First-principles data

Within r2SCAN meta-GGA, the HfPdSi(001) surface (space group Pnma) (7.5 Å thick film) is found to have a surface formation energy of 2.51 J m⁻².

ZrW6B7 (space group C2/c) (far pair) was studied in r2SCAN meta-GGA (remark: doubtful), where its pairwise interaction energy ΔE_int (positive = repulsive) equals 0.017 eV.

GaAlSeS (space group P3m1) was studied in r2SCAN+D3(BJ), where its unit-cell parameter a equals 3.670 angstrom and its cell length c equals 7.943 angstrom.

Within HSE06 hybrid DFT, Cs5AuP2 (space group R-3m) is found to have an elastic modulus C44 of 3.72 GPa, a polycrystalline Poisson's ratio ν (Hill average) of 0.337, a longitudinal sound velocity vl (polycrystalline) of 2.270 km/s, a polycrystalline shear wave velocity of 1.127 km/s and a Debye temperature from elastic wave velocities of 111.4 K.

Within rev-vdW-DF2, Sr4Zn3Ga (space group Pmm2) is found to have an electronic DOS in a window of about ±0.4 eV centered on the Fermi energy of 0.811 states/eV per atom.

Within MACE-MPA-0 (machine-learned potential), Zn3Cd3SnGe5As12 (space group P1) is found to have an arithmetic mean of the Voigt and Reuss shear moduli of 21.16 GPa, a modulus of elasticity (Hill average) of 56.44 GPa, a maximum phonon frequency at Γ (simulation cell) of 245.7 cm-1, an enthalpy of mixing ΔH_mix from the P1 end members ZnCdGe2As4 and ZnCdSn2As4 of 2.236 meV per atom, a polycrystalline Poisson's ratio ν (Hill average) of 0.334 and a longitudinal sound velocity vl (polycrystalline) of 4.032 km/s.

the ZrAgAl(11-20) surface (space group P-6m2) (4.5 Å thick film) was studied in DFT (PBEsol), where its electronic DOS in a window of about ±0.2 eV centered on the Fermi energy equals 1.400 states/eV per atom.

A v_S^0 center (4-fold site) in CoVS3 (space group P21/m) (calculated in a cell of 30 atoms) was studied in DFT-LDA (remark: doubtful: the result may owe much to the strain of another method's geometry), where its electronic DOS in a window of about ±0.4 eV centered on the Fermi energy equals 0.703 states/eV per atom.

Within DFT (PBEsol), a V_F^0 center in Ba2F2BrI (space group P4mm) (calculated in a cell of 24 atoms) is found to have a total magnetization of the cell of 1 μB and a largest single-site spin moment (m_max) of 0.041 μB.

Within HSE12, the (10-10) surface of Au6GeBi2 (space group P-3m1) (10.1 Å film) is found to have a work function φ of 4.60 eV.

Within PET-OMat-S (machine-learned potential), Pt substituting for Pd in MoSi2-type Ti2Pd (space group I4/mmm) (1 in 9) is found to have a substitution energy of -0.79 eV.

The (001) surface of KLiO (space group Cmce) (9.6 Å film) was studied in HSE06 hybrid DFT, where its surface formation energy equals 0.82 J m⁻².

Within OFR2, a Si_Pd center (site 1 of 2) in alpha-NbPd3 (3.7% Si-doped) is found to have an electronic DOS in a window of about ±0.4 eV centered on the Fermi energy of 0.510 states/eV per atom.

diamond-cubic germanium was studied in vdW-DF2, where its electronic DOS in a window of about ±0.4 eV centered on the Fermi energy equals 0.059 states/eV per atom.

Within r2SCAN+rVV10, the Ti3Ni5(110) surface (space group P4/mmm) (4.3 Å thick film) is found to have a work function φ of 4.30 eV.

the Y4Ag3Zn(110) surface (space group P4/mmm) (12.6 Å thick film) was studied in DFT (PBEsol), where its work function φ equals 3.40 eV.

KLaZr2O6 (space group I-42m) was studied in MACE-MPA-0 (machine-learned potential), where its maximum phonon frequency at Γ (simulation cell) equals 724.5 cm-1.

Within MS-PBEl, a Br_Te center in Hf5Te4 (space group I4/m) (1-in-12 replacement) is found to have an electronic DOS in a window of about ±0.4 eV centered on the Fermi energy of 0.535 states/eV per atom.

An In_Ga center in orthorhombic lanthanum gallate (1-in-8 replacement) was studied in r2SCAN+rVV10 (remark: doubtful: it includes the strain energy of another functional's geometry), where its substitution energy equals 1.40 eV.

the MgSn2Sb2(100) surface (space group Cmc21) (9.5 Å thick film) was studied in DFT (PBEsol), where its electronic DOS in a window of about ±0.2 eV centered on the Fermi energy equals 0.373 states/eV per atom.

A W_Zr center in HfZrCGe (space group P-6m2) (1-in-8 replacement) was studied in HSE06 hybrid DFT, where its electronic DOS in a window of about ±0.4 eV centered on the Fermi energy equals 0.321 states/eV per atom.

A Ni_Li center (site 1 of 2) in Li2PbGeCl6 (space group R3) (1-in-6 replacement) was studied in HSE06 hybrid DFT (remark: doubtful: it includes the strain energy of another functional's geometry), where its substitution energy equals 2.73 eV.

Within SOGGA, the Rb2LiTiCl6(10-10) surface (space group P-3m1) (18.1 Å thick film) is found to have a largest single-site spin moment (m_max) of 0.856 μB.

Within DFT (PBEsol), Mo8Cr (space group I4/mmm) is found to have a compression modulus of 278 GPa.

Pt2AgSe4 (space group I41/amd) was studied in r2SCAN meta-GGA, where its electronic DOS in a window of about ±0.4 eV centered on the Fermi energy equals 0.461 states/eV per atom.

the LaPtAs(110) surface (space group I41md) (8.9 Å thick film) was studied in HSE06 hybrid DFT (remark: doubtful: it includes the strain energy of another functional's geometry), where its surface formation energy equals 0.99 J m⁻².

GaAlIn4P3Sb3 (space group Pmm2) was studied in PET-MAD-S 1.6 (machine-learned potential), where its arithmetic mean of the Voigt and Reuss shear moduli equals 28.75 GPa, its modulus of elasticity (Hill average) equals 73.53 GPa, its maximum phonon frequency at Γ (simulation cell) equals 399.0 cm-1, its enthalpy of mixing ΔH_mix from the Pmm2 end members GaAl5P3Sb3 and GaIn5P3Sb3 equals -2.441 meV per atom, its polycrystalline Poisson's ratio ν (Hill average) equals 0.279 and its empirically predicted hardness HV equals 4.341 GPa.

Te substituting for P (4-fold site) in LaRh2P2 (space group Fmmm) (1 in 12) was studied in r2SCAN meta-GGA, where its unit-cell parameter a equals 5.992 angstrom, its cell length b equals 5.993 angstrom, its cell length c equals 19.42 angstrom, its average distance from the dopant site to its 4 nearest neighbors equals 2.514 angstrom and its change in average atomic volume equals 2.589 %.

the Cs3H2F(110) surface (space group I4/mmm) (6.1 Å thick film) was studied in WC (remark: doubtful: the pseudopotential, basis or grid may have caused an error), where its theoretical VBM–CBM gap equals 2.94 eV.

Tl substituting for Cd in BeCd3Se4 (space group P-43m) (1 in 12) was studied in r2SCANh (remark: doubtful: the moment doesn't fit the electron count, so bands are partly filled on this k-mesh), where its theoretical width of the largest electronic gap close to EF equals 0.908 eV, its theoretical highest occupied to lowest unoccupied eigenvalue gap equals 0.000 eV, its total magnetization of the cell equals 0.749 μB and its largest single-site spin moment (m_max) equals 0.154 μB.

When Sb2S3 (Pnma) is measured, the band gap is 1.7 eV (0 K). stibnite Sb2S3 (space group Pnma) was studied in DD-r2SCANH, where its theoretical width of the largest electronic gap close to EF equals 1.921 eV and its theoretical highest occupied to lowest unoccupied eigenvalue gap equals 1.921 eV.

the SrRuNiSi2(100) surface (space group I-4m2) (4.0 Å thick film) was studied in HSE06 hybrid DFT (remark: doubtful: it includes the strain energy of another functional's geometry), where its surface formation energy equals 1.56 J m⁻².